Calculated properties

Formula; Space group; Case; Theory; Remark; Result
bare (111)-oriented copper surface; -; "Br atom (in BrH2Si; bonded to Si, and to Cu of the surface) of reacted SiH2Br2 (split into BrH2Si (on Cu) and Br (on Cu)), adsorbate coverage of 1.14 per nm²"; r2SCAN on r2SCAN+rVV10 geometries; other products may be lower; "Bader effective charge of bromine in the ground state -0.62 e; Q_Bader of Br (final state, incl. core-hole charge) -0.04 e; change in adsorbate Bader electron population from the ground state to the core-hole state (overestimates electron transfer) 0.65"
cubic intermetallic RuAl; Pm-3m; bromine at an interstitial site, ground-state configuration, 2 Al and 4 Ru around Br, matrix Al forced out of lattice positions; DFT (r2SCAN); -; "q_Bader(Br) -0.80 e; QTAIM atomic basin volume of Br 15.5 Å³"